DFT results

a Hf2RhZn(110) slab (No. 123) (slab thickness = 4.6 Å) was studied in HSE06, where its calculated band gap equals 0.0 eV.

Within HSE06, a Rb2NbO3F(100) slab (No. 107) (slab thickness = 6.0 Å) is found to have a mean distance to the nearest neighbour of 2.157 Å, a distance between the film's outermost nuclei of 6.944 Å and a shortest distance between two atoms of 1.745 Å.

Within rev-vdW-DF2, LiAuH2 (No. 166) is found to have a hole mass (harmonic mean over directions) of 0.099 m_e.

Au replacing Rh (Au(Rh)) (next to 7 Mg, 6 Rh and 1 V) in Mg3VRh4 (No. 166) (1/16 substitution) was studied in OFR2 (remark: doubtful: it includes the strain energy of another functional's geometry), where its substitution energy equals 0.1 eV.

Within PET-MAD-S 1.6 (machine-learned potential), MgCu5 (No. 12) is found to have a volume of 12 Å³ per atom.

Neutral Ca on the Cu site (CaCu) in Ca4IrCu (No. 15) (24-atom cell, chemical potentials of the pure elements) was studied in mBEEF (remark: doubtful: it includes the strain energy of another functional's geometry), where its formation energy equals 2.2 eV.

The neutral C vacancy (VC) (3-fold site) in CaC4O4 (No. 141) (36-atom simulation cell) was studied in r²SCAN, where its net spin moment of the cell equals 2 μB and its largest spin moment on one atom equals 0.704 μB.

Au4InGa2 (No. 166) was studied in HISS, where its density of states within about 0.2 eV of the Fermi level equals 0.323 states/eV per atom.